| compound | case | method | remark | IR intensity per cell from the dynamic dipole normal to the surface [km/mol] |
|---|---|---|---|---|
| (101)-oriented alpha-cristobalite SiO2 with 4.9 Q3 Si-OH surface sites per nm² | band of the Si-H stretch of SiH bonded to two N and O (one mode per cell) at the reacting site after the step O-SiMe3* + SiH(NMe2)3 → O-SiH(NMe2)2* + SiMe3(NMe2) (earlier: SiMe3(NMe2) binds at O-H and loses NMe2 as HNMe2), simulation cell of 1.6 nm² | DFT (PBEsol) | not checked against measurements; the product may have lower forms | 210 |